Crystal  Method  Result  experiment
cubic InSb(110) on a cubic HfPdSn(110) substrate  r2SCAN+rVV10 with HSE06 band edges  valence band offset (InSb relative to HfPdSn) -0.19 eV; conduction band offset (InSb relative to HfPdSn) -0.68 eV  -
monoclinic Y₂SiO₅(10-1) on a cubic BeS(111)B substrate  r2SCAN+rVV10 with HSE06 band edges  valence band offset (Y₂SiO₅ relative to BeS) -3.03 eV; conduction band offset (Y₂SiO₅ relative to BeS) -0.55 eV  -
hexagonal InGaO₃(10-10) on a trigonal AgScSe₂(10-10) substrate  r2SCAN+rVV10 with HSE06 band edges  valence band offset (InGaO₃ relative to AgScSe₂) -2.15 eV; conduction band offset (InGaO₃ relative to AgScSe₂) -0.20 eV  -
Fddd InOF(100) on F-43m GaP(110)  r2SCAN+rVV10 with HSE06 band edges  valence band offset (InOF relative to GaP) -3.02 eV; conduction band offset (InOF relative to GaP) -2.09 eV  -
cubic PtP₂(100) on an orthorhombic SrZrO₃(010) substrate  r2SCAN+rVV10 with HSE06 band edges  valence band offset (PtP₂ relative to SrZrO₃) 2.78 eV; conduction band offset (PtP₂ relative to SrZrO₃) -0.76 eV  -
monoclinic ZrSe₃(001) on a cubic ScNiBi(110) substrate  r2SCAN+rVV10 with HSE06 band edges  valence band offset (ZrSe₃ relative to ScNiBi) -1.11 eV; conduction band offset (ZrSe₃ relative to ScNiBi) -0.37 eV  -
Fm-3m CdO(100) on P2/c YTaO4(11-1)  r2SCAN+rVV10 with HSE06 band edges  valence band offset (CdO relative to YTaO₄) 0.71 eV; conduction band offset (CdO relative to YTaO₄) -4.04 eV  -
Pnma Sb2Se3(100) on P-1 Nb2Se9(001)  r2SCAN+rVV10 with HSE06 band edges  valence band offset (Sb₂Se₃ relative to Nb₂Se₉) 0.25 eV; conduction band offset (Sb₂Se₃ relative to Nb₂Se₉) 0.10 eV  -
monoclinic SrSiO₃(10-1) on a trigonal HfS₂(0001) substrate  r2SCAN+rVV10 with HSE06 band edges  valence band offset (SrSiO₃ relative to HfS₂) -2.02 eV; conduction band offset (SrSiO₃ relative to HfS₂) 2.59 eV  -
tetragonal KInTe₂(110) on a trigonal Mg₃Nb₆O₁₁(10-10) substrate  r2SCAN+rVV10 with HSE06 band edges  valence band offset (KInTe₂ relative to Mg₃Nb₆O₁₁) -0.66 eV; conduction band offset (KInTe₂ relative to Mg₃Nb₆O₁₁) -0.23 eV  -
Fd-3m Si(110) on I-42d CuInS2(110)  r2SCAN+rVV10  valence band offset (Si relative to CuInS₂) 0.07 eV  the interface of Si with CuInS2: valence band offset 0.08 eV (in size, core-level XPS)
I-42m Cu2CdSnTe4(103) on Immm Li2PdO2(001)  r2SCAN+rVV10 with HSE06 band edges  valence band offset (Cu₂CdSnTe₄ relative to Li₂PdO₂) 1.26 eV; conduction band offset (Cu₂CdSnTe₄ relative to Li₂PdO₂) -1.47 eV  -